Computed values

r2SCAN predicts that Ni8Zn5HgGe2 in Cmmm has a mean distance from Hg to its 12 nearest neighbours of 2.660 Å.